Computed values

aqueous [VO(OH)3], tetrahedral, singlet by ωB97M-V/SMD//B3LYP-D4 with no outer waters -> Wiberg bond index (WBI) of the V–oxo bond 2.01, vanadium–hydroxo Wiberg bond order (WBO) 0.94
[VO(H2O)5]²⁺ in aqueous solution, octahedral, doublet by ωB97M-V/SMD//B3LYP-D4 with no outer waters -> Wiberg bond index (WBI) of the V–oxo bond 2.19, lowest Wiberg index between vanadium and an aqua ligand 0.18, max. WBI(V–OH2) 0.35